β-PbO2 (space group P42/mnm) by the relaxation of a second structure type (r²SCAN) => ΔE_g (DFT, original structure → fluorite) 0.00 eV, volume difference of the fluorite polymorph relative to the starting phase -11.1 %